r²SCAN run on NaScTe2 [P-3m1] finished: energy required to release Te as the elemental solid = 2.55 eV per Te atom
r2SCAN+rVV10 run on Mg2Se4Zr [Cmmm] finished: E_f = -1.5 eV/atom
r²SCAN run on HfScSi [Amm2] finished: E_f = -0.6 eV/atom
r²SCAN run on AuBa3Ra2Sb3(0001) slab [P63/mcm] finished: surface energy σ = 0.4 J/m2
HSE run on CaF11In4Na15O9 [Pm] finished: calculated electronic band gap = 2.6 eV
r²SCAN run on Hf2O5Sr [P1] finished: atomic volume = 14 Å3/atom
DD-RSH-CAM with spin-orbit coupling run on defect chalcopyrite CdGa2Se4 finished: calculated bandgap difference (lowest direct − fundamental, DD-RSH-CAM) = 0.00 eV
r²SCAN run on Fe2PbRu3Y12 [Immm] finished: atomic volume = 26 Å3/atom
r2SCAN+U run on Cu2O4Si [I41/amd] (remark: not an altermagnet) finished: current spin polarization P (maximized over direction) = 0.00 %, maximal altermagnetic spin-splitting energy = 0.00 eV, average AM spin splitting = 0.000 eV
r²SCAN run on CrGe2V [P21/c], no spin finished: E_f = -0.1 eV/atom
r2SCAN+rVV10 run on BiPtO4 [R-3m] finished: magnetic moment per atom = 0.0 μ_B/atom
the RPA on formation and cohesion (on r2SCAN's orbitals) run on Sc6ReAs2 [P-62m] (remark: from grey As) finished: energy of formation from the elements within the RPA = -0.77 eV/atom